Q: What does HSE12 give for VMoGe4 (C2/m)?
A: The average DOS within approximately ±0.4 eV of the Fermi level is 0.275 states/eV per atom.

Q: What does LDA give for Ni2Ga2Ge (C2/m, monoclinic)?
A: The average DOS within approximately ±0.4 eV of the Fermi level is 0.306 states/eV per atom.

Q: What does r²SCAN+D3(BJ)-ATM give for BaMgZn2Ge2 (C2/m, monoclinic)?
A: The average DOS within approximately ±0.4 eV of the Fermi level is 0.175 states/eV per atom.

Q: What does rVV10 give for Nb2SO3 (Pm, monoclinic)?
A: The average DOS within approximately ±0.4 eV of the Fermi level is 0.521 states/eV per atom and the maximum zone-centre phonon frequency ω_max of the modelled cell is 647.8 cm⁻¹.

Q: What does GGA-PBEsol give for NbV2 (Fd-3m, cubic)?
A: The average DOS within approximately ±0.4 eV of the Fermi level is 1.264 states/eV per atom, the Voigt–Reuss–Hill shear modulus is 28.73 GPa, the Hill-averaged Young's modulus is 82.23 GPa, the elastic stiffness coefficient c11 is 236.0 GPa, the elastic stiffness coefficient c12 is 181.0 GPa and the elastic stiffness coefficient c44 is 29.56 GPa.

Q: What does LDA give for Y6Cu2AlIn3 (I4mm, tetragonal)?
A: The average DOS within approximately ±0.4 eV of the Fermi level is 0.729 states/eV per atom.

Task: estimate the r²SCAN result for La4Ru4Si3Ge (I4mm, tetragonal).
Answer: average DOS within approximately ±0.4 eV of the Fermi level 0.655 states/eV per atom, maximum zone-centre phonon frequency ω_max of the modelled cell 353.1 cm⁻¹ and ΔE_mix vs. P4/nmm LaRuGe and P4/nmm LaRuSi 0.352 meV per atom

Q: What does r²SCAN+SOC give for Ti6Nb2VZn3 (Cmmm, orthorhombic) ((001) in-plane biaxial strain of +2.4%)?
A: The average DOS within approximately ±0.4 eV of the Fermi level is 1.275 states/eV per atom, the energy difference ΔE with respect to the unstrained lattice is 7.998 meV per atom and the mean biaxial stress (tension positive) is 3.199 GPa.

Q: What does HSE06 give for LaTa2Ir2 (Fmmm)?
A: The average DOS within approximately ±0.4 eV of the Fermi level is 0.506 states/eV per atom.

Task: estimate the GGA-PBEsol result for La6ZnCd3 (Amm2, orthorhombic).
Answer: average DOS within approximately ±0.4 eV of the Fermi level 1.052 states/eV per atom, Voigt–Reuss–Hill shear modulus 19.25 GPa, Hill-averaged Young's modulus 49.18 GPa, maximum zone-centre phonon frequency ω_max of the modelled cell 128.3 cm⁻¹, ΔE_mix vs. I4/mmm La3Zn2 and I4/mmm La3Cd2 8.345 meV per atom and ν_VRH 0.277

Q: What does PBEsol+SOC give for LaCeTiAlO6 (R3, rhombohedral)?
A: The average DOS within approximately ±0.4 eV of the Fermi level is 0.822 states/eV per atom, the highest spin magnetic moment among all atomic sites is 1.026 μB and the highest atom-resolved orbital moment m_L in absolute value is 0.847 μB.

When WN (phase not stated) is measured, the Young's modulus is 390 GPa (single crystal).
Q: What does r²SCAN give for delta-tungsten mononitride?
A: The average DOS within approximately ±0.4 eV of the Fermi level is 0.500 states/eV per atom, the Voigt–Reuss–Hill shear modulus is 173.1 GPa, the Hill-averaged Young's modulus is 453.9 GPa, the elastic stiffness coefficient c11 is 675.5 GPa, the elastic stiffness coefficient c12 is 199.7 GPa and the elastic stiffness coefficient c13 is 287.0 GPa.

Q: What does r²SCAN give for Ta5NbSi2 (P-4m2, tetragonal)?
A: The average DOS within approximately ±0.4 eV of the Fermi level is 0.892 states/eV per atom and the maximum zone-centre phonon frequency ω_max of the modelled cell is 267.9 cm⁻¹.

Task: estimate the HSE03+SOC result for HfZr5C3N3 (P3m1, trigonal) (lattice parameters set to HfNb5C3N3 values).
Answer: average DOS within approximately ±0.4 eV of the Fermi level 0.188 states/eV per atom

Task: estimate the r²SCAN+D4 result for La6Te4SO (C2/m, monoclinic).
Answer: average DOS within approximately ±0.4 eV of the Fermi level 0.566 states/eV per atom

Q: What does HISS give for Pt9Al2Ga (P-3m1, trigonal)?
A: The average DOS within approximately ±0.4 eV of the Fermi level is 0.440 states/eV per atom.

Task: estimate the LDA result for Cu2AlGa3O8 (R-3m).
Answer: average DOS within approximately ±0.4 eV of the Fermi level 0.514 states/eV per atom, spin polarization P close to the Fermi level -58.71 % and highest spin magnetic moment among all atomic sites 0.613 μB

Q: What does vdW-DF-cx give for CoNiTe4 (P21/c, monoclinic)?
A: The average DOS within approximately ±0.4 eV of the Fermi level is 0.666 states/eV per atom.

Q: What does rSCAN give for Ga3Al3N5As (P3m1, trigonal)?
A: The average DOS within approximately ±0.4 eV of the Fermi level is 0.092 states/eV per atom.

Task: estimate the SOGGA result for YNb3Al8 (R3m, rhombohedral).
Answer: average DOS within approximately ±0.4 eV of the Fermi level 0.467 states/eV per atom

Q: What does rev-vdW-DF2 give for Sr2Ca2Ru4SiGe3 (I4mm, tetragonal) ((001) in-plane biaxial strain of +0.8%)?
A: The average DOS within approximately ±0.4 eV of the Fermi level is 0.427 states/eV per atom.

Task: estimate the HSE06 result for Ca2Cu2Ga (C2/m, monoclinic).
Answer: average DOS within approximately ±0.4 eV of the Fermi level 0.372 states/eV per atom

Q: What does TM give for Si2GeC (P-4m2)?
A: The average DOS within approximately ±0.4 eV of the Fermi level is 0.191 states/eV per atom.

Q: What does GAM give for ScCoIr2B2 (Cccm, orthorhombic) ((010) in-plane biaxial strain of -1%)?
A: The average DOS within approximately ±0.4 eV of the Fermi level is 0.472 states/eV per atom, the energy difference ΔE with respect to the unstrained lattice is 3.562 meV per atom and the mean biaxial stress (tension positive) is -4.627 GPa.

Task: estimate the LDA result for tetragonal hafnium dihydride.
Answer: average DOS within approximately ±0.4 eV of the Fermi level 0.181 states/eV per atom

Q: What does HISS give for Co4CuAgAl2 (Cmmm, orthorhombic)?
A: The average DOS within approximately ±0.4 eV of the Fermi level is 0.216 states/eV per atom, the spin polarization P close to the Fermi level is 18.48 %, the maximum zone-centre phonon frequency ω_max of the modelled cell is 302.9 cm⁻¹ and the highest spin magnetic moment among all atomic sites is 1.907 μB.

Task: estimate the optB88-vdW result for Si6GeCSn4 (C2, monoclinic) ((001) in-plane biaxial strain of +2.4%).
Answer: average DOS within approximately ±0.4 eV of the Fermi level 0.151 states/eV per atom

Task: estimate the TPSS result for Ti3NbPd2 (P4/mmm, tetragonal).
Answer: average DOS within approximately ±0.4 eV of the Fermi level 1.278 states/eV per atom

Task: estimate the MS-PBEl result for CaMgRh2C2 (Fmmm) (on the lattice of CaMgRh2N2).
Answer: average DOS within approximately ±0.4 eV of the Fermi level 0.392 states/eV per atom

Q: What does GGA-PBEsol give for Pd10ZnIn (C2/m, monoclinic)?
A: The average DOS within approximately ±0.4 eV of the Fermi level is 1.041 states/eV per atom, the Voigt–Reuss–Hill shear modulus is 55.49 GPa, the Hill-averaged Young's modulus is 151.5 GPa, the ν_VRH is 0.365, the longitudinal sound velocity v_l (polycrystalline) is 4.739 km s⁻¹ and the v_t (polycrystal) is 2.182 km s⁻¹.

Task: estimate the LDA result for Fe3Co2 (Fmmm).
Answer: average DOS within approximately ±0.4 eV of the Fermi level 1.156 states/eV per atom, spin polarization P close to the Fermi level -32.67 % and highest spin magnetic moment among all atomic sites 2.429 μB

Q: What does HISS give for Sc3Ti3Ru2Al4 (I4/mmm) (+4.5% shear strain between [100] and [001])?
A: The average DOS within approximately ±0.4 eV of the Fermi level is 0.455 states/eV per atom, the energy difference ΔE with respect to the unstrained lattice is 10.73 meV per atom and the shearing stress is 4.740 GPa.